When the gas-phase dissociation N2⁺ → N⁺ + N (parent molecule: nitrogen) is calculated with ωB97M-V//ωB97X-D3(BJ) (remark: not checked against measurements; unsure, as CCSD(T) disagrees; may be wrong, to judge by measurements), the dissociation energy D_0 is 8.38 eV.
When the gas-phase dissociation Ir(MeCp)(CO)2⁻ → Ir(MeCp)(CO)⁻ + CO is calculated with ωB97M-V//ωB97X-D3(BJ) (remark: not checked against measurements), the dissociation energy D_0 is 1.38 eV.
When the gas-phase dissociation BMeCl2⁻ → BCl2 + CH3⁻ is calculated with ωB97M-V//ωB97X-D3(BJ) (remark: not checked against measurements; the ion is at best metastable), the dissociation energy D_0 is 4.51 eV.
When the gas-phase dissociation ZnCl2(NMe3)⁺ (in loosely held pieces) → ZnCl2⁺ + NMe3 is calculated with ωB97M-V//ωB97X-D3(BJ) (remark: not checked against measurements), the dissociation energy D_0 is 4.31 eV.
When the Se(CF3)⁺ + Cl dissociation pathway of isolated Se(CF3)Cl⁺ is calculated with ωB97M-V//ωB97X-D3(BJ) (remark: not checked against measurements), the dissociation energy D_0 is 2.92 eV.
When the gas-phase dissociation GeCp(OH)⁺ (rearranged) → Ge(OH) + Cp⁺ is calculated with ωB97M-V//ωB97X-D3(BJ) (remark: not checked against measurements), the dissociation energy D_0 is 2.90 eV.
We ran ωB97M-V//ωB97X-D3(BJ) on the dissociation of gaseous B2(OH)4⁺ into HOB(OH)B(O)OH and H⁺ (parent molecule: tetrahydroxydiboron) (remark: not checked against measurements; the ion is at best metastable) and found that its dissociation energy D_0 is 8.46 eV.
When the dissociation of gaseous BiOF⁺ into BiO and F⁺ is calculated with ωB97M-V//ωB97X-D3(BJ) (remark: not checked against measurements), the dissociation energy D_0 is 11.50 eV.
We ran ωB97M-V//ωB97X-D3(BJ) on rearranged CHClBr2⁺ → CHClBr⁺ + Br (gas phase) (remark: not checked against measurements) and found that its dissociation energy D_0 is 0.44 eV.
When the gas-phase dissociation Ag(allyl)⁺ → Ag⁺ + allyl is calculated with ωB97M-V//ωB97X-D3(BJ) (remark: not checked against measurements; unsure, as CCSD(T) disagrees), the dissociation energy D_0 is 1.56 eV.
When the gas-phase dissociation AlMe2(OSiMe3)⁻ → AlMe2 + OSiMe3⁻ is calculated with ωB97M-V//ωB97X-D3(BJ) (remark: not checked against measurements; the ion is at best metastable), the dissociation energy D_0 is 2.93 eV.
When the gas-phase dissociation SiEt(NMe2)2⁺ → Si(NMe2)2⁺ + C2H5 is calculated with ωB97M-V//ωB97X-D3(BJ) (remark: not checked against measurements), the dissociation energy D_0 is 4.05 eV.
We ran ωB97M-V//ωB97X-D3(BJ) on the gas-phase dissociation SnH3(SH)⁺ → SnH2(SH)⁺ + H (remark: not checked against measurements) and found that its dissociation energy D_0 is 1.12 eV.
When the gas-phase dissociation C2F5CH=CH2⁺ → CH2CHCF2CF2 + F⁺ (parent molecule: 3,3,4,4,4-pentafluoro-1-butene) is calculated with ωB97M-V//ωB97X-D3(BJ) (remark: not checked against measurements), the dissociation energy D_0 is 12.01 eV.
We ran ωB97M-V//ωB97X-D3(BJ) on the gas-phase dissociation InH2(SMe)⁻ → InH(SMe) + H⁻ (remark: not checked against measurements) and found that its dissociation energy D_0 is 2.98 eV.
We ran ωB97M-V//ωB97X-D3(BJ) on the gas-phase dissociation RuCpMe(CO)⁻ → RuCp(CO)⁻ + CH3 (remark: not checked against measurements) and found that its dissociation energy D_0 is 2.71 eV.